When hexagonal B3 Be3 Mg1 O18 P3 Ti1 (P6̄c2) is calculated with HSE06, the E (HSE06) is 197 GPa, the shear modulus (HSE06) is 77 GPa, the bulk modulus calculated with the HSE06 hybrid functional is 153 GPa and the specific modulus is 72.8 GPa cm³/g.

We ran HSE06 on monoclinic Al4 Ge1 O8 (P2₁/c) and found that its E (HSE06) is 397 GPa, its shear modulus (HSE06) is 160 GPa and its bulk modulus of elasticity is 254 GPa.

When cubic Ba1 K1 O6 Re1 Ta1 (F4̄3m) is calculated with HSE06, the E (HSE06) is 301 GPa, the shear modulus (HSE06) is 120 GPa and the bulk modulus of elasticity is 201 GPa.

When Ni6CoMn8O23F (P1) is calculated with HSE06, the E (HSE06) is 296 GPa.

We ran HSE06 on hexagonal N6 O2 W5 (P6₃mc) and found that its E (HSE06) is 344 GPa, its shear modulus (HSE06) is 133 GPa, its bulk modulus calculated with the HSE06 hybrid functional is 278 GPa and its acoustic impedance is 73.4 MRayl.

We ran HSE06 on orthorhombic Ti₃O₅ (trititanium pentoxide) (Cmcm) and found that its E (HSE06) is 206 GPa, its shear modulus (HSE06) is 78 GPa, its bulk modulus calculated with the HSE06 hybrid functional is 190 GPa and its maximum Young's modulus E_max is 250 GPa.

We ran HSE06 on tetragonal Ba1 Na1 O6 Re1 Ta1 (P4/nmm) and found that its E (HSE06) is 268 GPa, its shear modulus (HSE06) is 105 GPa and its bulk modulus of elasticity is 201 GPa.

We ran HSE06 on hexagonal SiP₂O₇ (silicon pyrophosphate) (P6₃/m) and found that its E (HSE06) is 174 GPa, its shear modulus (HSE06) is 74 GPa, its bulk modulus calculated with the HSE06 hybrid functional is 91 GPa and its specific modulus is 60.9 GPa cm³/g.